First-principles data

## BaSrIn2Se5 (Cmc2_1)
r2SCAN results
density: 5.44 g/cm³
energy above competing phases: 55 meV/atom
cohesive energy: 3.82 eV/atom